{"formula": "gas-phase abstraction Ru(chd)(CO)3 + Br → Ru(cyclo[CH2CHCHCHCHCH])(CO)3 + HBr", "case": "chd: 1,3-cyclohexadiene", "xc": "transition-state theory with Eckart tunneling on r2SCAN-D4//ωB97X-D3(BJ)", "remark": "not checked against measurements; overstated, as the saddle lies below the reactants", "log₁₀ of the rate coefficient in cm³ molecule⁻¹ s⁻¹ at 100 °C in the high-pressure limit": -9.6, "log₁₀ of the rate coefficient in cm³ molecule⁻¹ s⁻¹ at 200 °C in the high-pressure limit": -9.5, "log₁₀ of the rate coefficient in cm³ molecule⁻¹ s⁻¹ at 300 °C in the high-pressure limit": -9.5, "log₁₀ of the rate coefficient in cm³ molecule⁻¹ s⁻¹ at 400 °C in the high-pressure limit": -9.4}